First-principles data

Compound; Space group; Functional; Calculated VBM–CBM gap [eV]
Ca3Hf2Ge; P21/m; DFT-r2SCAN; 0.00
ClF₅; Cmc2₁; DFT-HSE06; 5.36
PoTeSe; Cmc2₁; HSE06 with spin-orbit coupling; 0.32
InGaSnO₅; P2/m; DFT-HSE06; 3.26